ZnO(10-10) (wurtzite), fluorinated, 11.9 F per square nanometre, surface Zn atom (bonded to 2 F and 2 O, and to O of the adsorbate; 1.0 Å below the adsorbate-free surface's top heavy atom) beside reacted hexafluoroacetylacetone (enol) (split into C5HF6O2 (on Zn) and H (on O)), surface coverage 0.75 nm⁻² by HSE06 ΔSCF on r²SCAN+rVV10 geometries (remark: its lab check passed, but had no case like this; the surface is metastable, as it has a lower form; other products may be lower) => Zn 2p3/2 core-level shift with respect to the substrate line 0.39 eV